Computed values

Within r2SCAN+rVV10, against HSE06's band edges, Na on Ba's site in Ba3SiS5 (space group Pnma) is found to have a donor CTL below the CB minimum of 2.99 eV, an acceptor energy level E$_A$ measured from the top of the valence band of 0.83 eV and a depth of the defect's deepest level from the nearer band edge of 0.83 eV.

Within r2SCAN, the (11-20) surface of C40 TiSi2 (space group P6222) is found to have a work function Φ of 3.80 eV. Measurements on TiSi2 (Fddd) find a work function of 3.95 eV.

Within HSE06, thortveitite-type scandium pyrogermanate is found to have a theoretical lowest direct bandgap of 6.37 eV.

GaNi$_3$Mn (space group Cmmm) was studied in r2SCAN, where its ⟨γ⟩_Wulff equals 1.904 J/m^2, its degree of flatness of the equilibrium particle shape equals 1.05, its elongation of the equilibrium morphology equals 1.02, its sphericity (Wulff construction) equals 0.92 and its formation energy of a 5-nanometer particle equals -0.129 eV per atom.

Within r2SCAN, the (010) surface of Y3Rh3Ga8 (space group Immm) is found to have a surface energy per unit area of 1.42 J/m^2.

Within r2SCAN, Lu$_7$Y$_8$CuO$_{32}$ (space group P1) is found to have a formation energy per atom of -3.01 eV per atom.

A neutral N vacancy in BaBe2N2 (space group I4/mcm) (N-rich) was studied in r2SCAN, where its defect formation enthalpy ΔH$_f$ equals 3.98 eV.

UGeTe$_4$ (space group Cmc2$_1$) was studied in r2SCAN+rVV10 (remark: without spin-orbit coupling), where its theoretical E$_{gap}$ equals 0.52 eV.

Within r2SCAN, witherite (barium carbonate) is found to have an energy of the self-trapped hole level above the valence band maximum of 1.88 eV and a STH binding energy of 0.822 eV.

Within r2SCAN+rVV10, a F interstitial (F$_{\mathrm{i}}$) in BeCd$_3$Se$_4$ (space group P$\bar{4}$3m) is found to have a lattice volume expansion due to a single fluorine interstitial of 10.4 Å³ and a net spin moment change of the simulation cell after inserting one fluorine atom of 0.00 μ_B.

the (110) Au$_2$GeO$_3$ surface (space group P2$_1$2$_1$2$_1$) was studied in r2SCAN (remark: perhaps lowered by a distortion), where its surface energy per unit area equals 0.43 J/m^2.

Within r2SCAN+rVV10, Ag3Sn4Se8 (space group C2/m) is found to have a compression modulus of 59 GPa.